Simulation summary

DFT (r2SCAN) predicts that V$_{5}$Mn$_{4}$C$_{3}$ [I4/mmm] has a maximum local magnetic moment of 2.58 μB, a magnetic polarization J of 0.56 T and a modulus of the electron spin polarization P(E$_{F}$) of 15 %.

SCAN predicts that Cr$_{3}$TiTe$_{6}$ [P-31m] (remark: the magnetic order is undecided) has a maximum local magnetic moment of 3.61 μB, a magnetic polarization J of 0.45 T, a modulus of the electron spin polarization P(E$_{F}$) of 80 % and an energy of the lowest non-ferromagnetic order relative to the ferromagnetic state of 44 meV per magnetic atom.

DFT (r2SCAN) gives Ba$_{2}$CoS$_{3}$ [Pnma] a maximum local magnetic moment of 2.28 μB, a magnetic polarization J of 0.00 T and an energy of the lowest non-ferromagnetic order relative to the ferromagnetic state of -38.5 meV per magnetic atom.

DFT (r2SCAN) gives Y$_{2}$MoO$_{5}$ [I4/m] a maximum local magnetic moment of 0.32 μB, a magnetic polarization J of 0.00 T and an energy of the lowest non-ferromagnetic order relative to the ferromagnetic state of -23 meV per magnetic atom.

DFT (r2SCAN) predicts that AgRuTaO5 [P21/c] has a maximum local magnetic moment of 1.17 μB, a magnetic polarization J of 0.00 T and a modulus of the electron spin polarization P(E$_{F}$) of 0.00 %.

r²SCAN+rVV10 predicts that Ni$_{2}$O(SO$_{4}$)$_{2}$·9H$_{2}$O [P1] has a maximum local magnetic moment of 1.70 μB and a magnetic polarization J of 0.14 T.

r²SCAN+U gives LiNi(SO4)F [P-1] a maximum local magnetic moment of 1.73 μB, a magnetic polarization J of 0.00 T and an energy of the lowest non-ferromagnetic order relative to the ferromagnetic state of -7 meV per magnetic atom.

r²SCAN+U predicts that Y3NiO6 [P21/c] (remark: the magnetic order is undecided) has a maximum local magnetic moment of 1.10 μB, a magnetic polarization J of 0.09 T and an energy of the lowest non-ferromagnetic order relative to the ferromagnetic state of 0.0 meV per magnetic atom.

DFT (r2SCAN) predicts that monoclinic Cu2RhTiO6 [P21] has a maximum local magnetic moment of 0.60 μB, a magnetic polarization J of 0.02 T, a modulus of the electron spin polarization P(E$_{F}$) of 9 % and an energy of the lowest non-ferromagnetic order relative to the ferromagnetic state of -41 meV per magnetic atom.

r²SCAN+U predicts that Mo$_{3}$O$_{5}$ [P2$_{1}$/c] has a maximum local magnetic moment of 1.62 μB and a magnetic polarization J of 0.00 T.

r²SCAN+U predicts that YCo(BO$_{3}$)$_{2}$ [P2/c] has a maximum local magnetic moment of 3.03 μB and an energy of the lowest non-ferromagnetic order relative to the ferromagnetic state of -23.4 meV per magnetic atom.

r²SCAN+rVV10 predicts that HfFe$_{3}$As$_{4}$ [P-3m1] has a maximum local magnetic moment of 2.66 μB, a magnetic polarization J of 0.00 T, a modulus of the electron spin polarization P(E$_{F}$) of 0.00 % and an energy of the lowest non-ferromagnetic order relative to the ferromagnetic state of -122.5 meV per magnetic atom.

DFT (r2SCAN) gives PaNiAg$_{4}$ [Cmcm] (remark: the magnetic order is undecided) a maximum local magnetic moment of 0.68 μB, a magnetic polarization J of 0.03 T, a modulus of the electron spin polarization P(E$_{F}$) of 5 % and an energy of the lowest non-ferromagnetic order relative to the ferromagnetic state of 0.0 meV per magnetic atom.

r²SCAN+rVV10 gives Cu3Zn2O5 [C2/m] a maximum local magnetic moment of 0.57 μB, a magnetic polarization J of 0.00 T and an energy of the lowest non-ferromagnetic order relative to the ferromagnetic state of -114 meV per magnetic atom.

r²SCANh predicts that Na2Ti3Cl8 [R-3m] has a maximum local magnetic moment of 1.55 μB and a magnetic polarization J of 0.07 T.

hybrid DFT (HSE06) gives Na$_{3}$LaOs$_{2}$Si$_{2}$O$_{12}$ [C2] a maximum local magnetic moment of 1.42 μB, a magnetic polarization J of 0.00 T and an energy of the lowest non-ferromagnetic order relative to the ferromagnetic state of -12 meV per magnetic atom.

r²SCAN+rVV10 gives GaCrMoTe$_{4}$ [Cm] (remark: the magnetic order is undecided) a maximum local magnetic moment of 3.49 μB, a magnetic polarization J of 0.19 T, a modulus of the electron spin polarization P(E$_{F}$) of 83 % and an energy of the lowest non-ferromagnetic order relative to the ferromagnetic state of -12 meV per magnetic atom.

DFT (r2SCAN) gives NiCu$_{3}$ [R-3m] (remark: the magnetic order is undecided) a maximum local magnetic moment of 0.71 μB, a magnetic polarization J of 0.00 T, a modulus of the electron spin polarization P(E$_{F}$) of 0.00 % and an energy of the lowest non-ferromagnetic order relative to the ferromagnetic state of -1 meV per magnetic atom.

DFT (r2SCAN) gives Fe$_{7}$Al$_{8}$ [P4/mmm] a maximum local magnetic moment of 2.27 μB, a magnetic polarization J of 0.09 T and a modulus of the electron spin polarization P(E$_{F}$) of 4 %.

DFT (r2SCAN) gives Hf$_{4}$N$_{3}$ [R3m] a maximum local magnetic moment of 0.10 μB, a magnetic polarization J of 0.09 T and a modulus of the electron spin polarization P(E$_{F}$) of 69 %.

r²SCAN+rVV10 predicts that FeCuAsI [P4/nmm] has a maximum local magnetic moment of 2.88 μB, a magnetic polarization J of 0.00 T, a modulus of the electron spin polarization P(E$_{F}$) of 0.00 % and an energy of the lowest non-ferromagnetic order relative to the ferromagnetic state of -271 meV per magnetic atom.

r²SCAN+U gives MnFe2IrO6 [Ibca] (remark: the magnetic order is undecided) a maximum local magnetic moment of 3.91 μB, a magnetic polarization J of 0.43 T and an energy of the lowest non-ferromagnetic order relative to the ferromagnetic state of -52 meV per magnetic atom.

DFT (r2SCAN) predicts that CaCuZnMnSe4 [Cm] has a maximum local magnetic moment of 4.37 μB, a magnetic polarization J of 0.00 T, a modulus of the electron spin polarization P(E$_{F}$) of 0.00 % and an energy of the lowest non-ferromagnetic order relative to the ferromagnetic state of -113 meV per magnetic atom.

r²SCAN+U predicts that Bi$_{6}$Fe$_{4}$O$_{15}$ [P1] has a maximum local magnetic moment of 3.79 μB, a magnetic polarization J of 0.00 T and an energy of the lowest non-ferromagnetic order relative to the ferromagnetic state of -106 meV per magnetic atom.